Simulation summary

SevenNet-l3i5+D3(BJ) (machine-learned potential) predicts that CdHg2Te6Zn3 in Cm, No. 8 has a ΔH_f of -0.28 eV atom⁻¹.
DFT-PBE gives a two-dimensional (2D) nanosheet of AsClTe a ΔH_f of -0.26 eV atom⁻¹.
DFT-PBEsol gives CHf3P3Zr in Amm2, No. 38 (remark: doubtful: it includes the strain energy of another functional's geometry) a ΔH_f of -1.20 eV atom⁻¹.
RPBE predicts that Bi2Ca2Zn in Ibam, No. 72 (remark: doubtful: it includes the strain energy of another functional's geometry) has a ΔH_f of -0.60 eV atom⁻¹.
DFT-PBEsol predicts that Pb2SSe in R-3m, No. 166 has a ΔH_f of -0.56 eV atom⁻¹.
LAK gives LiNbSe3 in C2/m (remark: doubtful: it includes the strain energy of another functional's geometry) a ΔH_f of -0.83 eV atom⁻¹.
PBEsol+SOC predicts that LuTi2S4I in P4/mmm (remark: doubtful: it includes the strain energy of another functional's geometry) has a ΔH_f of -1.32 eV atom⁻¹.
PET-OMat-S (machine-learned potential) predicts that Ge5Si3 in Pm, No. 6 has a ΔH_f of 0.02 eV atom⁻¹.
RPBE predicts that Li9Sn4 in P63/mmc (remark: doubtful: it includes the strain energy of another functional's geometry) has a ΔH_f of -0.34 eV atom⁻¹.
r²SCAN+rVV10 gives AlAs6Ga5 in R3, No. 146 a ΔH_f of -0.46 eV atom⁻¹.
DFT-PBEsol gives AlNbOs2 in Fm-3m, No. 225 a ΔH_f of -0.42 eV atom⁻¹.
DFT-PBEsol predicts that Al2CoCu in Fm-3m, No. 225 has a ΔH_f of -0.38 eV atom⁻¹.